binary-encounter-Bethe (BEB) theory on G0W0 levels//ωB97X-D3(BJ) predicts that gaseous allyl (name: allyl radical) (remark: not checked against measurements) has an electron-impact ionization rate coefficient (Maxwellian electrons, kT = 2 eV) of 2.9e-16 m³/s, an electron-impact ionization rate coefficient (Maxwellian electrons, kT = 3 eV) of 1.9e-15 m³/s, an electron-impact ionization rate coefficient (Maxwellian electrons, kT = 5 eV) of 1.1e-14 m³/s and an electron-impact ionization rate coefficient (Maxwellian electrons, kT = 10 eV) of 5.7e-14 m³/s.
binary-encounter-Bethe (BEB) theory on G0W0 levels//ωB97X-D3(BJ) predicts that gaseous ScF3 (name: scandium trifluoride) (remark: not checked against measurements) has an electron-impact ionization rate coefficient (Maxwellian electrons, kT = 2 eV) of 2.6e-17 m³/s, an electron-impact ionization rate coefficient (Maxwellian electrons, kT = 3 eV) of 4.2e-16 m³/s, an electron-impact ionization rate coefficient (Maxwellian electrons, kT = 5 eV) of 4.3e-15 m³/s and an electron-impact ionization rate coefficient (Maxwellian electrons, kT = 10 eV) of 3.1e-14 m³/s.
binary-encounter-Bethe (BEB) theory on G0W0 levels//ωB97X-D3(BJ) predicts that gaseous Co(PF3)2 (name: bis(trifluorophosphine)cobalt) (remark: not checked against measurements) has an electron-impact ionization rate coefficient (Maxwellian electrons, kT = 2 eV) of 5.8e-16 m³/s, an electron-impact ionization rate coefficient (Maxwellian electrons, kT = 3 eV) of 3.3e-15 m³/s, an electron-impact ionization rate coefficient (Maxwellian electrons, kT = 5 eV) of 1.8e-14 m³/s and an electron-impact ionization rate coefficient (Maxwellian electrons, kT = 10 eV) of 9.1e-14 m³/s.
binary-encounter-Bethe (BEB) theory on G0W0 levels//ωB97X-D3(BJ) gives gaseous CF3CH2OH (name: 2,2,2-trifluoroethanol) (remark: not checked against measurements) an electron-impact ionization rate coefficient (Maxwellian electrons, kT = 2 eV) of 4.1e-17 m³/s, an electron-impact ionization rate coefficient (Maxwellian electrons, kT = 3 eV) of 5.4e-16 m³/s, an electron-impact ionization rate coefficient (Maxwellian electrons, kT = 5 eV) of 5.4e-15 m³/s and an electron-impact ionization rate coefficient (Maxwellian electrons, kT = 10 eV) of 4.1e-14 m³/s.
binary-encounter-Bethe (BEB) theory on G0W0 levels//ωB97X-D3(BJ) gives gaseous GeH2I2 (name: diiodogermane) (remark: not checked against measurements) an electron-impact ionization rate coefficient (Maxwellian electrons, kT = 2 eV) of 7.7e-16 m³/s, an electron-impact ionization rate coefficient (Maxwellian electrons, kT = 3 eV) of 5.7e-15 m³/s, an electron-impact ionization rate coefficient (Maxwellian electrons, kT = 5 eV) of 3.2e-14 m³/s and an electron-impact ionization rate coefficient (Maxwellian electrons, kT = 10 eV) of 1.4e-13 m³/s.
binary-encounter-Bethe (BEB) theory on Hartree-Fock orbitals with an ωB97M-V threshold gives gaseous CoCl2(NH2) (name: amidodichlorocobalt) (remark: not checked against measurements; Hartree-Fock's electronic state differs from DFT's, so it's rougher) an electron-impact ionization rate coefficient (Maxwellian electrons, kT = 2 eV) of 2.7e-16 m³/s, an electron-impact ionization rate coefficient (Maxwellian electrons, kT = 3 eV) of 2.4e-15 m³/s, an electron-impact ionization rate coefficient (Maxwellian electrons, kT = 5 eV) of 1.6e-14 m³/s and an electron-impact ionization rate coefficient (Maxwellian electrons, kT = 10 eV) of 8.1e-14 m³/s.
binary-encounter-Bethe (BEB) theory on Hartree-Fock orbitals with an ωB97M-V threshold predicts that gaseous SbH2(NiPr2) (name: (diisopropylamido)dihydridoantimony) (remark: not checked against measurements) has an electron-impact ionization rate coefficient (Maxwellian electrons, kT = 2 eV) of 8.6e-16 m³/s, an electron-impact ionization rate coefficient (Maxwellian electrons, kT = 3 eV) of 5.7e-15 m³/s, an electron-impact ionization rate coefficient (Maxwellian electrons, kT = 5 eV) of 3.3e-14 m³/s and an electron-impact ionization rate coefficient (Maxwellian electrons, kT = 10 eV) of 1.7e-13 m³/s.
binary-encounter-Bethe (BEB) theory on G0W0 levels//ωB97X-D3(BJ) predicts that gaseous SiCl(NH2)2 (name: diamidochlorosilicon) (remark: not checked against measurements) has an electron-impact ionization rate coefficient (Maxwellian electrons, kT = 2 eV) of 4.7e-16 m³/s, an electron-impact ionization rate coefficient (Maxwellian electrons, kT = 3 eV) of 3.3e-15 m³/s, an electron-impact ionization rate coefficient (Maxwellian electrons, kT = 5 eV) of 1.9e-14 m³/s and an electron-impact ionization rate coefficient (Maxwellian electrons, kT = 10 eV) of 9.2e-14 m³/s.